| compound | symmetry | system | theory | remark | result |
|---|---|---|---|---|---|
| bixbyite In2O3 | Ia-3 | Mg on In's site next to Sn on In's site, charge 0, on the In site with 6 O at 2.13 to 2.23 Å and the In site with 6 O at 2.18 Å, atom: O with 1 Sn at 2.07 Å, 2 In at 2.15 to 2.23 Å and 1 Mg at 2.30 Å, 2.1 Å from the defect | HSE06 ΔSCF on r²SCAN geometries | such values missed their lab check | O 1s BE shift vs. pristine crystal 0.02 eV |
| adsorbate-free Al(111) | - | O atom (bonded to 3 Al of the surface) of reacted H2O2 (split into H2O (on Al) and O (on Al)), surface coverage 0.91 nm⁻² | RPBE ΔSCF on r²SCAN+rVV10 geometries | not checked against measurements; other products may be lower | O 1s core-level shift relative to O bonded to H and O in gas-phase H₂O₂ (adsorbate-free surface's work function added) -5.93 eV |
| amorphous In-Ga-Zn-O (In:Ga:Zn = 2:3:1) | - | O atom (neighbours Ga at 1.95 Å (which has 4 O), In at 2.09 Å (4 O), In at 2.26 Å (5 O), In at 2.43 Å (6 O); 2.96 Å from the defect) at an O vacancy holding one H (charge +1; as H on metal; the missing O was bonded to 2 In and 2 Ga; nearest metals Ga at 1.9 Å, In at 2.3 Å, Ga at 2.5 Å, In at 2.8 Å and Ga at 3.6 Å) | LAK ΔSCF on r²SCAN geometries | not checked against measurements; a learned potential made the glass; without the cell's charged background, about 0.2 eV higher per unit of positive charge | ΔBE(O 1s) relative to the O mean in the defect-free film 0.70 eV |
| amorphous In-Ga-Zn oxide (In:Ga:Zn = 3:1:1) | - | O atom (neighbours Zn at 2.07 Å (which has 4 O), In at 2.10 Å (5 O), In at 2.27 Å (4 O), In at 2.29 Å (6 O); 1.7 Å from the defect) at an O vacancy (charge +2; the missing O was bonded to 2 In and 2 Zn; nearest metals In at 2.0 Å, In at 2.2 Å, Zn at 2.6 Å, Zn at 2.9 Å and Zn at 3.1 Å) | HSE06 ΔSCF on r²SCAN geometries | not checked against measurements; a learned potential made the glass; includes a lasting rearrangement of the glass; without the cell's charged background, about 0.2 eV higher per unit of positive charge | ΔBE(O 1s) relative to the O mean in the defect-free film 0.61 eV |
| amorphous Al2O3 on amorphous SiO2 | - | O atom (bonded to 2 Si at 1.59 to 1.62 Å with an angle of 143°; 3.4 Å from the defect's centre; 1.0 Å into the amorphous SiO2 from the interface) at interstitial H (charge +1; 2.3 Å into the amorphous SiO2 from the interface) in a stack | PBEsol ΔSCF on HSE06 geometries | atoms' shifts narrowly missed their lab check; one small model of the interface; includes a wider rearrangement of the stack; includes this model's interface dipole | EB − ⟨EB⟩ for O 1s (average taken inside the amorphous Al₂O₃ without the defect) 1.00 eV; initial-state O 1s CLS vs. the mean line of the defect-free a-Al₂O₃ interior 0.44 eV; O 1s final-state shift, referenced to the mean peak position in the interior of the pristine amorphous Al₂O₃ 0.56 eV |
| amorphous Al2O3 on amorphous InGaZn4O7 | - | O atom (bonded to 1 H at 0.97 Å, 2 Zn at 1.99 to 2.05 Å and 1 In at 2.22 Å; bonded to the added H; 6.7 Å into the amorphous InGaZn4O7 from the other interface) at interstitial H (charge +1; 6.9 Å into the amorphous InGaZn4O7 from the interface) in a stack | r²SCAN ΔSCF on HSE06 geometries | atoms' shifts narrowly missed their lab check; one small model of the interface; atoms move off their sites | EB − ⟨EB⟩ for O 1s (average taken inside the amorphous InGaZn₄O₇ without the defect) 1.66 eV |
| SiO₂ on the Si₃N₄ substrate | - | O atom (bonded to 3 Si at 1.76 to 1.83 Å; 4.3 Å from the defect's centre; 1.6 Å into the amorphous SiO2 from the interface) at an O vacancy (charge +2; 0.2 Å into the amorphous SiO2 from the interface) in a stack | HSE06 ΔSCF | atoms' shifts narrowly missed their lab check; one small model of the interface; the defect has rebonded away from its first site | O 1s BE shift vs. the same atom without the defect 2.76 eV |
| OH-terminated α-cristobalite SiO₂(101) bearing 4.9 single Si–OH groups per square nanometer | - | O atom (in H2IO3Si; bonded to H and O; accepting an H bond from O, donating an H bond to O) of the adsorbed product of the step O-SiH2I* + O3 → O-SiHI(OOOH)* (earlier: SiH2I2 binds at O-H and loses I as HI), surface coverage 0.61 nm⁻² | HSE06 ΔSCF on r²SCAN+rVV10 geometries | not checked against measurements; the product may have lower forms | O 1s binding energy shift relative to O bonded to O in gas-phase O₃ -1.90 eV |
| HfO₂/SiO₂ bilayer on (001)-oriented Si₀.₇₅Ge₀.₂₅ epitaxially strained to the Si lattice | - | O atom (bonded to 2 Si at 1.60 to 1.62 Å with an angle of 163°; 3.5 Å from the defect's centre; 2.6 Å into the amorphous SiO2 from the Si0.75Ge0.25/SiO2 interface at the channel's lower face) at a Si dangling bond (backed by two Ge and one Si) with P in place of the Si (charge 0; 0.5 Å into the Si0.75Ge0.25 from the Si0.75Ge0.25/SiO2 interface at the channel's lower face) in a stack | r²SCAN ΔSCF on HSE06 geometries | atoms' shifts narrowly missed their lab check; one small model of the interface; the alloy is an ordered stand-in | O 1s BE shift vs. the mean BE inside defect-free a-SiO₂ on the channel's top surface -0.01 eV |
| amorphous In-Ga oxide (In:Ga = 1:5) | - | O atom (of those within 4 Å) whose 1s level changes most at an O vacancy holding two H (charge 0) | r²SCAN ΔSCF | not checked against measurements; a learned potential made the glass; some sites include a lasting rearrangement of the glass | mean O 1s core-level binding-energy shift over 8 sites (relative to the O mean in the defect-free film) -0.23 eV; XPS binding-energy shift of O 1s from the oxygen average in the defect-free film (lowest value among 8 sites) -0.68 eV; O 1s core-level binding energy shift relative to the O average in the defect-free film (maximum over 8 sites) 0.56 eV; 1-standard-deviation spread of the O 1s XPS chemical shift over 8 sites 0.44 eV |
| HfO₂ on Si(001) with an interfacial SiO₂ layer | - | O atom (bonded to 2 Si at 1.61 Å with an angle of 134°; 2.6 Å from the defect's centre; 1.3 Å into the amorphous SiO2 from the Si/SiO2 interface at the channel's upper face) at interstitial O (charge 0; 0.8 Å into the Si from the Si/SiO2 interface at the channel's upper face) in a stack | r²SCAN ΔSCF on HSE06 geometries | atoms' shifts narrowly missed their lab check; one small model of the interface | O 1s BE shift vs. the mean BE inside defect-free a-SiO₂ on the channel's top surface -0.36 eV |
| HfO₄Si | I4₁/amd | P–vacancy defect pair (PSi–VHf), charge -3, atom: O with 1 P at 1.50 Å and 1 Hf at 2.09 Å, 1.5 Å from the defect | r²SCAN ΔSCF | such values missed their lab check | O 1s BE shift vs. pristine crystal -0.57 eV; initial-state component of the oxygen 1s XPS chemical shift, referenced to the defect-free host -0.87 eV; core-hole screening component of the oxygen 1s XPS chemical shift vs. the defect-free crystal 0.30 eV |
| amorphous In-Ga-Zn oxide (In:Ga:Zn = 2:1:2) | - | O atom (neighbours Zn at 2.01 Å (which has 4 O), In at 2.10 Å (4 O), In at 2.23 Å (5 O), In at 2.28 Å (6 O)), defect-free, quenched sample 6 | HSE06 ΔSCF on r²SCAN geometries | not checked against measurements; a learned potential made the glass | ΔBE(O 1s) relative to the O mean in the defect-free film 0.28 eV |
| amorphous In-Ga-O with In:Ga = 1:1 | - | O atom (of those within 4 Å) whose 1s level changes most at interstitial H (charge -1) | r²SCAN ΔSCF | not checked against measurements; a learned potential made the glass; without the cell's charged background, about 0.2 eV higher per unit of positive charge; some sites include a lasting rearrangement of the glass; most sites probably have a lower form | average O 1s BE shift for the 5 sites with 3 In and 1 Ga nearest neighbors (vs. the O mean in the defect-free film) -0.38 eV; average O 1s BE shift for the 11 sites with 1 In and 2 Ga nearest neighbors (vs. the O mean in the defect-free film) -0.21 eV |
| SiO₂/strained-Si₀.₇₅Ge₀.₂₅(110) (in-plane lattice constant of Si) | - | O atom (bonded to 1 H at 0.97 Å and 2 Si at 1.74 to 1.87 Å; bonded to the added H; 1.0 Å into the amorphous SiO2 from the interface) at interstitial H (charge +1; 1.2 Å into the amorphous SiO2 from the interface) in a stack | HSE06 ΔSCF | atoms' shifts narrowly missed their lab check; one small model of the interface | EB − ⟨EB⟩ for O 1s (average taken inside the amorphous SiO₂ without the defect) 2.39 eV |
| amorphous HfO₂ film on amorphous InGaZn₄O₇ | - | O atom (bonded to 1 H at 1.00 Å, 2 Zn at 2.04 to 2.05 Å and 1 In at 2.14 Å; bonded to the added H; 2.2 Å into the amorphous InGaZn4O7 from the interface) at an O vacancy with added 2 H (charge +4; 2.0 Å into the amorphous InGaZn4O7 from the interface) in a stack | HSE06 ΔSCF | atoms' shifts narrowly missed their lab check; one small model of the interface; includes a wider rearrangement of the stack; the passivant doesn't stay bonded at the defect | EB − ⟨EB⟩ for O 1s (average taken inside the amorphous InGaZn₄O₇ without the defect) 2.05 eV |
| amorphous In-Zn-O with In:Zn = 1:5 | - | O atom (neighbours Zn at 1.96 Å (which has 4 O), Zn at 1.98 Å (4 O), Zn at 2.06 Å (5 O), In at 2.23 Å (6 O)), undefected host, quenched structure no. 3 | r²SCAN ΔSCF | not checked against measurements; a learned potential made the glass | ΔBE(O 1s) relative to the O mean in the defect-free film -0.22 eV |
| amorphous Al₂O₃ film on amorphous InGaZnO₄ | - | O atom (bonded to 3 Al at 1.80 to 1.91 Å; 1.9 Å from the defect's centre; 5.2 Å into the amorphous Al2O3 from the interface) at an O vacancy with added 2 F (charge 0; 5.6 Å into the amorphous Al2O3 from the interface) in a stack | HSE06 ΔSCF | atoms' shifts narrowly missed their lab check; one small model of the interface | EB − ⟨EB⟩ for O 1s (average taken inside the amorphous Al₂O₃ without the defect) 0.65 eV |
| HfO₂/SiO₂ bilayer on (001)-oriented Si₀.₅Ge₀.₅ epitaxially strained to the Si lattice | - | O atom (bonded to 2 Si at 1.61 to 1.65 Å with an angle of 148°; 2.2 Å from the defect's centre; 1.1 Å into the amorphous SiO2 from the Si0.5Ge0.5/SiO2 interface at the channel's upper face) at an O vacancy (charge 0; 0.1 Å into the amorphous SiO2 from the Si0.5Ge0.5/SiO2 interface at the channel's upper face) in a stack | HSE06 ΔSCF | atoms' shifts narrowly missed their lab check; one small model of the interface; the alloy is an ordered stand-in | O 1s BE shift vs. the same atom without the defect -0.09 eV |
| aminated monoclinic HfO2(001), with 3.8 bridging NH2 and 3.8 bridging OH per nm² | - | O atom (in OH; bonded to H, and to 2 Hf of the surface) of reacted H2O (split into OH (on Hf) and H (on N)), coverage 0.95 per nm² | r²SCAN ΔSCF on r²SCAN+rVV10 geometries | not checked against measurements; the surface is metastable, as it has a lower form; other products may be lower | XPS chemical shift of O 1s vs. O bonded to 2 H in H₂O(g) -4.00 eV; initial-state contribution to the O 1s core-level shift relative to O bonded to 2 H in gas-phase H₂O -0.79 eV; final-state contribution to the O 1s core-level shift relative to O bonded to 2 H in gas-phase H₂O -3.21 eV |
| zinc-blende InP | F-43m | Be on In's site next to O on P's site, charge +2, atom: O with 1 Be at 1.50 Å and 1 P at 1.61 Å, part of the defect | r²SCAN ΔSCF | such values missed their lab check; one k-point can split like atoms by about 0.3 eV | ΔEB(O 1s) relative to O_P (q = +1) 0.80 eV; initial-state component of the O 1s XPS chemical shift, referenced to oxygen substituting for phosphorus in the +1 charge state -0.66 eV; final-state component of the O 1s CLS (vs. O_P with q = +1) 1.46 eV |
| amorphous Al2O3 on bixbyite In2O3(001) | - | O atom (bonded to 1 Al at 1.80 Å and 2 In at 2.08 to 2.14 Å; 2.9 Å from the defect's centre; 0.1 Å into the amorphous Al2O3 from the interface) at an O vacancy with added Cl (charge +1; 2.5 Å into the bixbyite In2O3 from the interface) in a stack | r²SCAN ΔSCF on HSE06 geometries | atoms' shifts narrowly missed their lab check; one small model of the interface; includes a wider rearrangement of the stack; includes this model's interface dipole | core-level O 1s binding-energy shift (relative to the mean line inside the bixbyite In2O3 without the defect) 0.14 eV |
| amorphous In-Zn-O with In:Zn = 1:2 | - | O atom (neighbours Zn at 1.89 Å (which has 3 O), Zn at 2.07 Å (4 O), In at 2.29 Å (6 O), In at 2.32 Å (5 O); 2.3 Å from the defect) at an O vacancy (charge 0; the missing O was bonded to 5 Zn; nearest metals Zn at 1.7 Å, Zn at 1.8 Å, Zn at 2.0 Å, Zn at 2.1 Å and Zn at 2.5 Å) | LAK ΔSCF on r²SCAN geometries | not checked against measurements; a learned potential made the glass; it may ionize in a larger cell | ΔBE(O 1s) relative to the O mean in the defect-free film 0.03 eV |
| HfO₂ (amorphous) contacted on both sides by TiN(001) | - | O atom (bonded to 3 Hf at 2.04 to 2.13 Å; 2.0 Å from the defect's centre; 3.5 Å into the amorphous HfO2 from the electrode's outer plane) at interstitial H (1.6 Å into the amorphous HfO2 from the electrode's outer plane) in a stack | PBEsol ΔSCF on r²SCAN geometries | atoms' shifts narrowly missed their lab check; one small model of the interface; the stack has a lower, rebuilt form; includes a wider rearrangement of the stack; atoms move off their sites; the shift's zero is unsure by a few tenths of an eV | O 1s BE shift (reference: mean peak position in defect-free amorphous HfO₂, 3–5.5 Å from the metal) -0.28 eV; initial-state contribution to the O 1s core-level shift relative to the average line 3 to 5.5 Å from the metal in defect-free amorphous HfO₂ -0.27 eV; final-state contribution to the O 1s core-level shift relative to the average line 3 to 5.5 Å from the metal in defect-free amorphous HfO₂ -0.01 eV |